Simulation summary

compound  system  theory  remark  result
α-cristobalite SiO2(101) with 4.9 single silanols per nm²  reaction aniline → NHPh* + H* (by N-H scission, opening one of the surface's Si-O bonds), 1.63 nm² cell  r2SCAN+rVV10  this method missed its lab check on barriers  surface reaction barrier starting from the adsorbed state 2.11 eV; transition-state energy referenced to the reactants at infinite separation 1.26 eV
HfSiO$_4$ (amorphous)  reaction Si-O + H2O → Si-OH + H-O of one molecule with one Si-O bond, for one 1.65 Å Si–O bond chosen for a low-energy transition state, attacked Si bonded to 4 O, leaving O bonded to 1 Si and 2 Hf at 102° and 127° to that bond  PBE0-D3(BJ) on r2SCAN+rVV10 geometries  barely checked against measurements; a learned potential made the glass; other bonds change too; probably about 0.2 eV too low, to judge by coupled cluster on molecules; the search is unsure in glasses with a metal; the highest of 2 saddles; includes the molecule's move from another atom, where it may react more easily; the attacked bond doesn't fully break; a higher saddle may lie on the way  E$_a$ (from the molecule's lowest state next to the bond) 0.29 eV
clean (110) surface of tungsten  reaction Mo(PhEt)2 → C16H19Mo* + H* (by C-H scission; Mo(PhEt)2 = bis(ethylbenzene)molybdenum) at a full inhibitor layer of butanethiol (bound by BuSH → C4H9* + S* + ½ H2; 2.7 per nm²), 1.48 nm² supercell  optB88-vdW//r2SCAN+rVV10  not checked against measurements; an unconfirmed saddle; the inhibitors move aside, over an unknown barrier  surface reaction barrier starting from the adsorbed state 1.39 eV
Si(100)-(2×1), with one Cl on each dimer atom  etch step (*Ge)SiCl3 + HCl(g) → *GeH + SiCl4(g) (HCl breaking the last Si-Ge back bond; once the site has reacted with 2 Cl2; Ge in place of two of the site's Si neighbours), 1.18 nm² cell  HSE06-D3(BJ)//r2SCAN+rVV10  r2SCAN+rVV10 missed its lab check on barriers; a higher saddle may lie on the way; a lower path may exist; includes the strain of a crowded layer; other bonds change too  forward activation barrier from an intermediate state 2.45 eV; energy of the TS referenced to the separated reactants 0.65 eV; E$_a$,rev (from the adsorbed products) 3.50 eV
otherwise H-covered diamond(111)  reaction H(g) + CH3* → CH2* + H2(g) (abstraction by a radical) at a surface C atom, a neighbouring C bears H, 0.88 nm² cell  HSE06-D3(BJ)//r2SCAN+rVV10 with a CCSD(T) cluster correction  r2SCAN+rVV10 missed its lab check on barriers  barrier height referenced to the adsorbed state 0.56 eV; apparent barrier referenced to separated reactants 0.53 eV; activation energy of the reverse reaction starting from the adsorbed products 0.77 eV; effective energy barrier including the desorption step (largest climb from any state to any later state) 0.56 eV
LaF$_3$(0001)  ligand transfer F* + Hacac → acac* + HF, which hands acac to a top La atom (originally bonded to 9 F), 1.33 nm² surface cell  rev-vdW-DF2//r2SCAN+rVV10  r2SCAN+rVV10 missed its lab check on barriers; a higher saddle may lie on the way; a lower path may exist; other bonds change too  E(TS) − E(adsorbed state) 0.91 eV; energy of the TS referenced to the separated reactants -0.15 eV; E$_a$,rev (from the adsorbed products) 0.21 eV
hydroxylated wz-ZnO(0001) with 5.6 bridging OH per nm²  reaction O-H* + WF6 → O-WF5* + HF (first ligand exchange), 1.08 nm² surface cell  rev-vdW-DF2//r2SCAN+rVV10  r2SCAN+rVV10 missed its lab check on barriers; a higher saddle may lie on the way; a more strongly bound state lies off this path; other bonds change too; the polar slab has an unscreened field  barrier height referenced to the adsorbed state 1.57 eV
hydroxylated monoclinic HfO$_2$(-111) surface with terminal and bridging OH densities of 2.3 and 2.3 nm⁻², respectively  reaction O-H* + HfCp2Me2 → O-Hf(C5H5)2Me* + CH4 (first ligand exchange), 1.31 nm² surface cell  HSE06-D3(BJ)//r2SCAN+rVV10  r2SCAN+rVV10 missed its lab check on barriers  barrier height referenced to the adsorbed state 0.40 eV; apparent barrier referenced to separated reactants -0.98 eV; activation energy of the reverse reaction starting from the adsorbed products 2.12 eV; effective energy barrier including the desorption step (largest climb from any state to any later state) 0.40 eV
bare Ru(0001)  reaction Mo(MeCp)(CO)2(NO) → Mo(MeCp)(CO)2* + NO* (Mo(MeCp)(CO)2(NO) = dicarbonyl(methylcyclopentadienyl)(nitrosyl)molybdenum), 1.01 nm² cell  optB88-vdW//r2SCAN+rVV10  r2SCAN+rVV10 missed its lab check on barriers  surface reaction barrier starting from the adsorbed state 0.67 eV; transition-state energy referenced to the reactants at infinite separation -3.41 eV
(111) face of germanium capped with hydrogen atoms  reaction SnH4(g) + H* → SnH3* + H2(g) (exchange with a surface group; the two bonds swap partners) at a surface Ge atom, 1.25 nm² surface cell  HSE06-D3(BJ)//r2SCAN+rVV10  not checked against measurements  barrier height referenced to the adsorbed state 1.70 eV; apparent barrier referenced to separated reactants 1.43 eV; effective energy barrier including the desorption step (largest climb from any state to any later state) 1.70 eV
Pt(111) with a terrace F density of 0.9 per nm²  etch step *PtF2 + *F → PtF3(g) (the Pt is an adatom, and takes F from the terrace), 1.07 nm² surface cell  r2SCAN+rVV10  not checked against measurements; its electronic state is in doubt  reaction barrier 0.68 eV; E$_a$,rev (from the adsorbed products) 0.99 eV
otherwise H-covered Si(001)-2×1, with one Ge atom in the nearest like top site that isn't bonded to the site  reaction SiH2Cl2(g) → SiH2Cl* + Cl* (dissociative adsorption) at the two atoms of one dimer (bare Si and bare Si), 2.36 nm² cell  HSE06-D3(BJ)//r2SCAN+rVV10  r2SCAN+rVV10 missed its lab check on barriers  barrier height referenced to the adsorbed state 0.01 eV; apparent barrier referenced to separated reactants -0.52 eV; backward reaction barrier 1.98 eV; overall kinetic barrier (largest cumulative energy climb between any state and a later one) 0.01 eV
bare monoclinic ZrO2(-111)  etch step *ZrBr + HBr(g) → *ZrBr-Br + H (on 1 O) (HBr splitting its H-Br bond; once the site has reacted with 1 HBr), 1.33 nm² cell  r2SCAN+rVV10  not checked against measurements; a barrierless path may exist; a higher saddle may lie on the way; the saddle covers only a later part of the step  forward activation barrier from an intermediate state 0.32 eV; energy of the TS referenced to the separated reactants -0.43 eV
bare TiN(100)  reaction Mo(PhEt)2 → Mo(PhEt)* + PhEt* (Mo(PhEt)2 = bis(ethylbenzene)molybdenum) at a full inhibitor layer of butanethiol (bound by BuSH → C4H9S* + ½ H2; 5.6 per nm²), 1.78 nm² cell  optB88-vdW//r2SCAN+rVV10  not checked against measurements; a structure isn't fully relaxed; from a constrained structure, not a true saddle; its electronic state is in doubt; the inhibitors move aside, over an unknown barrier; the reference layer relaxed to a lower form  surface reaction barrier starting from the adsorbed state 10.02 eV
δ-ZnCl$_2$ cut to expose its (100) plane  ligand transfer Cl* + Al(CH3)3 → CH3* + AlCl(CH3)2, which hands CH3 to a top Zn atom (originally bonded to 4 Cl), 1.82 nm² surface cell  RPBE//r2SCAN+rVV10  r2SCAN+rVV10 missed its lab check on barriers  E(TS) − E(adsorbed state) 0.82 eV; energy of the TS referenced to the separated reactants 1.03 eV; reverse activation energy from an intermediate -0.04 eV; overall activation barrier including product desorption (maximum energy increase from any state to a subsequent one) 1.03 eV
amorphous Al2O3 with 7.2 OH per nm²  reaction C2H3O2* + H2 → AcOH + H* at a full inhibitor layer of acetic acid (bound by AcOH + OH* → C2H3O2* + H2O; 5.4 per nm²), 1.11 nm² cell  optB88-vdW//r2SCAN+rVV10  r2SCAN+rVV10 missed its lab check on layers' densities and losses; one patch of a glass that a learned potential made; the reference surface relaxed to a lower form; the slab has a lower form  surface reaction barrier starting from the adsorbed state 1.43 eV; transition-state energy referenced to the reactants at infinite separation 1.31 eV; ΔE$_r$ for forming the adsorbed products from the non-interacting reactants 1.25 eV; reaction energy from the separated reactants to the separated products 1.91 eV; product desorption energy 0.66 eV
amorphous Si$_3$N$_4$ with 4.3 × 10¹⁴ F/cm² and 4.3 × 10¹⁴ NH/cm²  reaction SiMe3(NMe2) → SiMe3* + NMe2* (opening one of the surface's Si-N bonds; SiMe3(NMe2) = (dimethylamino)trimethylsilane), 1.16 nm² supercell  r2SCAN+rVV10  this method missed its lab check on barriers; its edge-sharing tetrahedra may be unusually reactive; one patch of a glass that a learned potential made; the saddle covers only part of the step; the slab has a lower form  surface reaction barrier starting from the adsorbed state 1.01 eV; transition-state energy referenced to the reactants at infinite separation 0.25 eV
porous organosilicate glass (SiCOH) with two methyl groups to three Si (modelled as Si27C18O45H54)  reaction Si-CH3 + H2 → Si-H + CH4 of one molecule with one Si-CH3 bond, at the bond with the lowest transition state found  PBE0-D3(BJ) on r2SCAN+rVV10 geometries  barely checked against measurements; the glass is a bond-switching model; probably about 0.2 eV too low, to judge by coupled cluster on molecules  E$_a$ (from the molecule's lowest state next to the bond) 3.01 eV
H-covered AlN(0001)-2×2 with N adatoms  reaction NH2(g) + H* → NH3(g) (abstraction by a radical) at a surface N adatom, 1.00 nm² cell  RPBE//r2SCAN+rVV10  r2SCAN+rVV10 missed its lab check on barriers; no saddle was found; the barrier may be largely the molecule's release from another site; the surface has already gained unpaired spins  barrier height referenced to the adsorbed state 1.65 eV
methyl-terminated OSG (SiCOH) with Me/Si ≈ 0.33 (Si$_{30}$C$_{10}$O$_{55}$H$_{30}$ cell)  reaction Si-CH3 + H2 → Si-H + CH4 of one molecule with one Si-CH3 bond, at the bond with the lowest TS energy found  PBE0-D3(BJ) on r2SCAN+rVV10 geometries  barely checked against measurements; the glass is a bond-switching model; probably about 0.2 eV too low, to judge by coupled cluster on molecules  E$_a$ (from the molecule's lowest state next to the bond) 2.57 eV
amorphous Ta$_2$O$_5$ with 4.7×10¹⁴ OH/cm²  reaction [C6H6N]* + MoCl5 → Cl* + [C6H6N]MoCl4 at a full inhibitor layer of aniline (bound by aniline + OH* → C6H6N* + H2O; 3.9 per nm²), less one molecule per cell,, 1.27 nm² supercell  rev-vdW-DF2//r2SCAN+rVV10  not checked against measurements; an unconfirmed saddle; one patch of a glass that a learned potential made; the adsorbed precursor is ionized, so this holds only at about one per cell; the slab has a lower form  surface reaction barrier starting from the adsorbed state 0.72 eV
4H-SiC(000-1), otherwise H-terminated  reaction C3H8(g) → CH(CH3)2* + H* (dissociative adsorption) at two neighbouring top atoms (bare C and bare C), 0.98 nm² surface cell  RPBE//r2SCAN+rVV10  r2SCAN+rVV10 missed its lab check on barriers; a lower path may exist; a spin crossing wasn't calculated  barrier height referenced to the adsorbed state 0.56 eV; apparent barrier referenced to separated reactants 0.74 eV; backward reaction barrier 2.69 eV; overall kinetic barrier (largest cumulative energy climb between any state and a later one) 0.74 eV
OH-covered Cu$_2$O(100) (5.6 bridging OH per nm²), a model for native Cu oxide  reaction O-H* + Ru(cymene)(chd) → O-Ru(cymene)(chd·H)* (Ru(cymene)(chd) = (1,3-cyclohexadiene)(p-cymene)ruthenium), 1.43 nm² supercell  rev-vdW-DF2//r2SCAN+rVV10  r2SCAN+rVV10 missed its lab check on barriers; a lower path may exist; crowded by its periodic images  surface reaction barrier starting from the adsorbed state 1.33 eV
bare AlN(10-10)  reaction Si (adatom) + Al (top layer) → Si (top layer) + Al (adatom) (an adatom's exchange into the top layer), 1.23 nm² surface cell  HSE06-D3(BJ)//r2SCAN+rVV10  not checked against measurements  energy barrier 1.64 eV; backward reaction barrier 1.52 eV